Computed values

orthorhombic Li₂CuAgGa₄S₈ (space group Amm2) was studied in PBEsol, where its mean distance from Ag to its 4 nearest neighbours equals 2.463 Å.

monoclinic Ag₂TaNbO₆ (space group C2) was studied in PBE, where its mean distance from Ag to its 4 nearest neighbours equals 2.553 Å.